Calculations on the recoil ejection of O from the surface of SiO2(101) (α-cristobalite) with a surface Cl density of 4.9 nm⁻² (kick along the outward normal to the O atom, which has 2 O-Si bonds to the surface and lies 1.87 Å below the highest atom, 1.63 nm² cell at 0 K, one trajectory after a recoil of 11.28 eV) with r2SCAN molecular dynamics yield a magnetic moment within the O's atomic spheres (at 4.75 fs) of 0.00 μB, a magnetic moment within the O's atomic spheres (at 10.37 fs) of 0.00 μB, a magnetic moment within the O's atomic spheres (at 18.59 fs) of 0.37 μB, a magnetic moment within the O's atomic spheres (at 28.8 fs) of 1.22 μB, a magnetic moment within the O's atomic spheres (at 45.35 fs) of 1.45 μB and a magnetic moment within the O's atomic spheres (at 66.35 fs) of 1.50 μB.